According to r2SCAN meta-GGA, Y2Mg3Ag4 (space group P-3m1) has a calculated band gap of 0.00 eV.